At the r²SCAN level, an O atom (bonded to 1 In and 2 Zn; to 1 In and 3 Zn without the defect; 3.03 Å from the defect) at an O vacancy holding one H (charge +1; as H on metal; the missing O was bonded to 1 In and 3 Zn; nearest metals Zn at 1.9 Å, Zn at 1.9 Å, Zn at 2.5 Å, In at 2.7 Å and In at 3.3 Å) in amorphous indium-zinc oxide (1:3 In:Zn) (remark: such values missed their lab check; a learned potential made the glass; the structure isn't a minimum in HSE06) shows a ¹⁷O quadrupolar coupling constant C_Q of -5.03 MHz and a ηQ of 0.67.

According to HSE06 on r2SCAN geometries, an O atom (bonded to 2 In and 1 Ga; 3.28 Å from the defect) at an O vacancy holding one H (charge -1; as H on metal; the missing O was bonded to 2 In and 2 Zn; nearest metals Ga at 1.6 Å, In at 1.6 Å, Zn at 2.1 Å, Ga at 3.2 Å and Zn at 3.4 Å) in non-crystalline In–Ga–Zn oxide with [In]:[Ga]:[Zn] = 3:1:1 (remark: such values missed their lab check; a learned potential made the glass; it may ionize in a larger cell; metals trap two of the electrons, and in HSE06 such forms are almost never as stable as charge +1) has a ¹⁷O quadrupolar coupling constant C_Q of 2.27 MHz.